1. Sn2ZnO3 [Pmmn]: hybrid DFT (HSE06) theoretical max. energy gap near EF 1.434 eV, theoretical energy of the lowest unoccupied state relative to the highest occupied state 1.434 eV
2. hexagonal Al3Zn2NiY3 [P-62m, hexagonal], V(Y)^{0}, 27-atom cell: r2SCAN+rVV10 DOS near EF (about ±0.4 eV) 0.626 states/eV per atom
3. trigonal Sn4ZrS4Se6 [P3m1, trigonal], Zr(Sn)^{0} (site 3 of 4), 45-atom cell: r2SCAN+rVV10 theoretical max. energy gap near EF 0.606 eV, theoretical energy of the lowest unoccupied state relative to the highest occupied state 0.606 eV
4. monoclinic In2Tl3I5 [C2/m, monoclinic]: DFT (r2SCAN) (remark: doubtful) hole effective mass (harmonic mean over directions) 0.405 m₀
5. tetragonal Fe4YbGe2 [P4_2/mnm, tetragonal], (100) slab, 10.6 Å film: SevenNet-l3i5 (machine-learned potential) surface energy 0.9 J/m2
6. Cs2RhF4Cl2 [I4/mmm], (100) surface, 6.9 Å film: DFT-PBEsol (remark: doubtful: the gap is so narrow that the bands may be crossed or inverted) theoretical band-gap energy 0.1 eV
7. ADP (H6PNO4) [I-42d, tetragonal], Si(P), 1 in 4: PBEsol+D3(BJ) (remark: doubtful: the cell's symmetry or starting geometry may have kept it from a lower structure) largest atomic spin magnetic moment 0.094 μB
8. monoclinic Ga2Mg5Ca [C2/m, monoclinic]: HSE03 average volume per atom 23 Å³/atom